{"compound": "cubic Y2O3", "system": "hafnium-zirconium pair (HfY–ZrY), charge +1, spin 1/2, on the Y site with 6 O at a mean 2.28 Å and the Y site with 6 O at a mean 2.28 Å, about C1 symmetry, nucleus: Y with 6 O at 2.24 to 2.36 Å, 3.83 Å from the atom with the most spin", "method": "DFT-HSE06", "remark": "hardly checked against measurements for such a metal; the isotropic part lacks core polarization", "smallest-magnitude principal component of A(⁸⁹Y) [MHz]": -3.26, "intermediate-magnitude principal value of the ⁸⁹Y hyperfine tensor [MHz]": -4.14, "⁸⁹Y HFC principal value (largest in magnitude) [MHz]": -8.88}
{"compound": "monoclinic HfO2", "space_group": "P21/c", "system": "yttrium-lithium pair (Y_Hf–Li_i), charge -1, spin 1/2, about C1 symmetry, nucleus: Y with 7 O at 2.16 to 2.33 Å, part of the defect, 3.51 Å from the atom with the most spin", "method": "DFT-HSE06", "remark": "hardly checked against measurements for such a metal; this charge is never the stable one; the isotropic part lacks core polarization", "smallest-magnitude principal component of A(⁸⁹Y) [MHz]": -0.05, "intermediate-magnitude principal value of the ⁸⁹Y hyperfine tensor [MHz]": 0.18, "⁸⁹Y HFC principal value (largest in magnitude) [MHz]": 0.22}